Calculated properties

Compound	Symmetry	Case	Method	r_min(Zn–O), charge state q = +4 [angstrom]	Displacement of Zn from the lattice site in charge state +4 [angstrom]	r_min(Zn–O), charge state q = +2 [angstrom]	Displacement of Zn from the lattice site in charge state +2 [angstrom]	r_min(Zn–O), charge state q = 0 [angstrom]	Displacement of Zn from the lattice site in charge state 0 [angstrom]
rhombohedral BaTiO3	R3m	barium-site zinc (Zn_Ba)	r²SCAN	1.99	1.11	2.00	0.88	2.04	1.12